According to r2SCAN+rVV10, the reaction LaCp3 → La(C5H5)2* + C5H5* (LaCp3 = tris(cyclopentadienyl)lanthanum) on a-HfO₂ slab with 6.7 surface OH per nm² (1.19 nm² cell) (remark: this method missed its lab check on barriers; one patch of a glass that a learned potential made) has an activation barrier from the adsorbed state of 0.72 eV and an ETS relative to the separated reactants of -0.90 eV.

At the rev-vdW-DF2//r2SCAN+rVV10 level, MoCl5 adsorbed on a full inhibitor layer of octylphosphonic acid (bound by OctPO3H2 → PC8H18O3* + ½ H2; 5.4 per nm²), less one molecule per cell, on clean (110) surface of tungsten (1.48 nm² cell) (remark: not checked against measurements; includes a rearrangement of the surface; the adsorbed precursor is ionized, so this holds only at about one per cell; the reference layer relaxed to a lower form) shows an adsorption energy for molecular (undissociated) adsorption, negative if favorable of -1.35 eV.

At the transition-state theory on optB88-vdW//r2SCAN+rVV10 level, the reaction [C4H9S]* + MoO2Br2 → Br* + [C4H9S]MoO2Br* at a full inhibitor layer of butanethiol (bound by BuSH → C4H9S* + ½ H2; 5.6 per nm²), less one molecule per cell, on clean (100) surface of TiN (1.78 nm² cell, gas at 10 Pa) (remark: not checked against measurements; a higher saddle may lie on the way; from a constrained structure, not a true saddle; in the adsorbed product the ligand only bridges to the surface; other bonds change too; the reference layer relaxed to a lower form; the top is only an upper limit; the top may be a constrained point on the way into the layer; the top of the way in, as none of the reaction's own was located; with estimated vibrations) shows a log10(k_−1/s⁻¹) for the reverse step at 400 °C of -1.5.

According to transition-state theory on r2SCAN+rVV10, the reaction Ru(EtCp)2 → C14H17Ru* + H* (by C-H scission; Ru(EtCp)2 = bis(ethylcyclopentadienyl)ruthenium) at a full inhibitor layer of aniline (bound by aniline → C6H6N* + ½ H2; 3.3 per nm²), less one molecule per cell, on clean (10-10) surface of ruthenium (0.92 nm² cell, gas at 10 Pa) (remark: not checked against measurements; crowded by its periodic images; r2SCAN+rVV10's magnetism here may be an artefact; with estimated vibrations) has an activation energy of the reaction from the adsorbed state, from the local Arrhenius slope at 250 °C of 0.10 eV, a log10 of the pre-exponential factor for the reaction from the adsorbed state in s⁻¹ at 250 °C of 13.6 and a log10 of the rate constant from the adsorbed state in s⁻¹ at 250 °C of 12.6.

At the rev-vdW-DF2//r2SCAN+rVV10 level, bis(cyclopentadienyl)nickel adsorbed on a full inhibitor layer of (dimethylamino)trimethylsilane (bound by SiMe3(NMe2) + H* → SiC3H9* + C2H7N; 0.7 per nm²) on methylated a-SiO₂ slab modeling SiOCH, bearing 2.8 Si-CH₃ groups and 1.4 OH groups per nm² (1.45 nm² cell) (remark: not checked against measurements; one patch of a glass that a learned potential made; the slab may have a lower form) shows an adsorption energy for molecular (undissociated) adsorption, negative if favorable of -0.53 eV.